With r²SCAN, we obtain for a Ga-on-As antisite neighboring a Mg atom occupying a Ga lattice site in GaAs (gallium monoarsenide) (defect charge of +3) (remark: such values missed their lab check; one k-point can split like atoms by about 0.3 eV) an initial-state As 3d binding-energy shift from the perfect crystal (mean over 3 atoms 3.3 Å from the defect's centre) of 0.89 eV, an initial-state As 3d binding-energy shift from the perfect crystal (mean over 2 atoms 4.2 Å from the defect's centre) of 0.72 eV and an initial-state As 3d binding-energy shift from the perfect crystal (mean over 3 atoms 4.8 Å from the defect's centre) of 0.71 eV.